Computed values

cubic AlRh (space group Pm-3m), Ar bound to the Rh vacancy by RPBE on rescaled r2SCAN geometries (remark: not checked against measurements; the small cell strains the interstitial, raising its energy) → log10 of the vacancy concentration per host atom required to trap 50% of the Ar at 100 °C -78.8, log10 of the vacancy concentration per host atom required to trap 50% of the Ar at 400 °C -43.5, log10 of the vacancy concentration per host atom required to trap 50% of the Ar at 800 °C -27.2
cubic Al2Au (space group Fm-3m), Ar bound to the Al vacancy by r2SCAN+rVV10 on rescaled r2SCAN geometries (remark: not checked against measurements) → log10 of the vacancy concentration per host atom required to trap 50% of the Ar at 100 °C -39.7, log10 of the vacancy concentration per host atom required to trap 50% of the Ar at 400 °C -22.1, log10 of the vacancy concentration per host atom required to trap 50% of the Ar at 800 °C -13.9
orthorhombic MoN (space group Pnma), Ar bound to the N vacancy by RPBE on rescaled r2SCAN geometries (remark: not checked against measurements; the small cell strains the interstitial, raising its energy) → log10 of the vacancy concentration per host atom required to trap 50% of the Ar at 100 °C -47.7, log10 of the vacancy concentration per host atom required to trap 50% of the Ar at 400 °C -26.4, log10 of the vacancy concentration per host atom required to trap 50% of the Ar at 800 °C -16.5
cubic TiC (space group Fm-3m), Ar bound to the Ti vacancy by r2SCAN (remark: not checked against measurements; the lowest interstitial has a host atom off its site, which may take a high barrier to reach; the lone vacancy reconstructs, with host C displaced off the lattice sites) → log10 of the vacancy concentration per host atom required to trap 50% of the Ar at 100 °C -63.0, log10 of the vacancy concentration per host atom required to trap 50% of the Ar at 400 °C -34.7, log10 of the vacancy concentration per host atom required to trap 50% of the Ar at 800 °C -21.5